Compound & Theory & Result \\
\hline
trigonal MgAl$_{2}$C$_{2}$(0001)/cubic BaSnO$_{3}$(100) & r2SCAN+rVV10 with HSE06 band edges & valence-band edge of MgAl$_{2}$C$_{2}$ above that of BaSnO$_{3}$ 2.63 eV; conduction-band edge of MgAl$_{2}$C$_{2}$ above that of BaSnO$_{3}$ 2.57 eV \\
tetragonal CaZnF$_{4}$(001)/cubic Si(110), lattice match 4 & r2SCAN+rVV10 with HSE06 band edges & valence-band edge of CaZnF$_{4}$ above that of Si -5.37 eV; conduction-band edge of CaZnF$_{4}$ above that of Si 1.34 eV \\